Calculated properties

## TiNb5Ge3 in R3
PET-OMat-S (machine-learned potential) results
energy of formation: 0.0 eV/atom